Simulation summary

PBEsol run on Eu2H3Cl (P-3m1, #164), (0001) biaxial strain, ε = +1.6% finished: volume = 15.0 A^3/atom